Simulation summary

Compound  Case  Functional  Greatest force pulling the SiF back [eV/Å]  Rise of the SiF at the greatest force [Å]  Angle of its flight from the normal (as the SiF comes clear) [degrees]  Kinetic energy of its lateral motion (as the SiF comes clear) [eV]  Kinetic energy of its rotation and vibration (as the SiF comes clear) [eV]  Kinetic energy of the slab (as the SiF comes clear) [eV]
initially bare Si(100), with buckled dimers (p(2×2)), then modified (added F: 5.1 per nm²)  recoil ejection of SiF from the surface, kick along the outward normal to the group SiF as a whole, which has 3 Si-Si bonds to the surface and whose Si lies 1.51 Å below the highest atom, 1.18 nm² cell at 0 K, one trajectory after a recoil of 8.243 eV  r2SCAN molecular dynamics  4.56  1.10  38  0.27  0.06  0.72